gas-phase reaction PbBr2 → PbBr + Br by PBE0-D3(BJ) -> reactant Pb-Br distance to the leaving group 2.598 Å, total bond order to the leaving ligand (Wiberg-Mayer analysis) 0.99, relaxed force constant of the cleaved bond, before cleavage 150 N/m, total Bader charge of the departing ligand in the reactant complex -0.53 e, vertical bond dissociation energy, electronic energy only 345 kJ/mol